DFT results

Crystal	Space group	Case	Method	Remark	Result
Al6BP7	R3m	neutral Al vacancy (site 6 of 6), 56-atom cell	DFT (LDA)	doubtful	total spin moment per cell 0.962 Bohr magnetons
2H-WTe2	P63/mmc	Sn substituting for Te, 1 in 16	rVV10	doubtful	total spin moment per cell 0.183 Bohr magnetons; maximum local spin moment 0.023 Bohr magnetons
gillardite (H₆Cu₃NiO₆Cl₂)	-	neutral vacant O site, 36-atom simulation cell	DFT (LDA)	doubtful: the moment doesn't fit the electron count, so bands are partly filled on this k-mesh	total spin moment per cell 3.16 Bohr magnetons; maximum local spin moment 1.401 Bohr magnetons
cubic gadolinia	-	Hf at the Gd position (site 1 of 2), 1 of 16 replaced	DD-PBE0	doubtful	total spin moment per cell 104.2 Bohr magnetons; maximum local spin moment 6.831 Bohr magnetons